DFT results

Within PBE bands matched to HSE06, with golden-rule ionisation and PBE phonon scattering in an energy-diffusion equation, a 1.15-µm-thick Al₂Ga₂As₃P layer doped at 1 × 10¹⁵ cm⁻³ is found to have a field at which holes ionise 10⁴ times per cm of 0.484 MV/cm.